Computed values

Within r2SCAN+U, MnTi6SnO16 (space group Cmm2) is found to have a net moment of 0.00 μB/atom.
CsRb2Pd4Sn2 (space group Fmm2) was studied in r2SCAN+rVV10 (remark: the magnetic order is undecided), where its net moment equals 0.07 μB/atom.
Cu24Al7As (space group Pm-3m) was studied in r²SCAN, where its net moment equals 0.00 μB/atom.
Within r²SCAN, Ba2WO2N2 (space group P2_1/c) is found to have a net moment of 0.00 μB/atom.